First-principles data

monoclinic cesium rubidium indium chloride (CsRbIn$_{2}$Cl$_{6}$) [Cm]
functional: DFT-PBEsol
static dielectric constant: 5.6

triclinic lithium magnesium borate (LiMgBO$_{3}$) [P-1], on the lattice of LiCdBO3
functional: DFT-r2SCAN
static dielectric constant: 8.9

ScZn3InO6 [R3m], at 2 GPa
functional: DFT-PBEsol
static dielectric constant: 12.5

orthorhombic magnesium metaborate (MgB$_{2}$O$_{4}$) [Cccm]
functional: DFT-PBEsol
static dielectric constant: 11.7

trigonal lanthanum lutetium oxide (La$_{4}$Lu$_{2}$O$_{9}$) [P3m1]
functional: DFT-PBEsol
static dielectric constant: 23.3

tetragonal Ag$_{2}$GaBS$_{4}$ [I-4]
functional: DFT-PBEsol
static dielectric constant: 10.3

monoclinic AlGa$_{3}$P$_{2}$Sb$_{2}$ [C2], -1% biaxial strain in the (100) plane
functional: DFT-PBEsol
remark: doubtful
static dielectric constant: 15.0

NaLi3Se2 [P-4m2]
functional: DFT-PBEsol
static dielectric constant: 8.6